Computed values

Task: estimate the PET-OMat-S+D3(BJ) (machine-learned potential) result for In3Ga3STe5 [Cm].
Answer: incompressibility 23 GPa

Task: estimate the r2SCAN meta-GGA result for the (001) surface of BaCuSe2 [P4/nmm] (9.4 Å film).
Answer: surface energy 0.3 J/m²

Task: estimate the optB88-vdW result for the point defect W_Ta in HfTaSe [P4/nmm] (1 in 8).
Answer: density of states within about 0.4 eV of the Fermi energy 0.528 states/eV per atom

Q: What does r²SCAN+SOC give for VPd11(010) [Cmmm] (11.6 Å film) (remark: doubtful: it includes the strain energy of another functional's geometry)?
A: The surface energy is 1.7 J/m².

Experimentally, Ni3Fe (Cu3Au type, Pm-3m) has a saturation moment per atom of 1.2 μB (0 K, ordered state).
Task: estimate the LDA (VWN) result for Ni3Fe [P63/mmc].
Answer: magnetic moment 1.1 μ_B/atom

Q: What does r2SCAN meta-GGA give for CdHgS2 [I-42d]?
A: The a-axis length is 5.900 angstrom and the length of lattice vector c is 11.82 angstrom.

Task: estimate the MACE-MPA-0 (machine-learned potential) result for the neutral point defect Va_O (site 1 of 2) in LuH2O2Cl [P21/m] (24-atom cell, from the pure elements).
Answer: E_form 4.4 eV

Task: estimate the r2SCAN meta-GGA result for SbIn3S6 [P21/m].
Answer: electron effective mass 0.46 m_e

Task: estimate the HSE06 hybrid DFT result for the point defect La_Ba in Ba2OsHO6 [Cm] (1 in 10) (remark: not the ground state; doubtful).
Answer: calculated largest gap near E_F 1.075 eV

Q: What does HSE06 hybrid DFT give for a neutral Te vacancy (site 1 of 2) in Ge6SSe3Te2 [P1] (36-atom cell)?
A: The calculated largest gap near E_F is 0.426 eV and the calculated energy separation between the highest filled and lowest empty states is 0.426 eV.

Q: What does HSE06 hybrid DFT give for In2AlN2As [Imm2]?
A: The calculated electronic band gap is 0.0 eV.

Task: estimate the DFT-LDA result for Mg3Y3Zn2Al(10-10) [P-62m] (13.1 Å film) (remark: doubtful: it includes the strain energy of another functional's geometry).
Answer: surface energy 1.4 J/m²

Task: estimate the r²SCAN+D3(BJ) result for a two-dimensional crystal of Ga2Se5 [C2/m] (2 layers).
Answer: calculated min. direct gap 1.797 eV

Q: What does SCAN+rVV10 give for a neutral Cd-on-Sb antisite in NaCdSb [P4/nmm] (24-atom cell, from the pure elements) (remark: doubtful)?
A: The E_form is 1.3 eV.

Q: What does HSE06 hybrid DFT give for the (110) surface of Cr3C2 [Cmcm] (5.3 Å film) (remark: doubtful: it includes the strain energy of another functional's geometry)?
A: The surface energy is 2.9 J/m².

Task: estimate the r²SCAN+SOC result for Heusler ScPd2Sn(110) [Fm-3m] (6.9 Å film).
Answer: surface energy 1.2 J/m²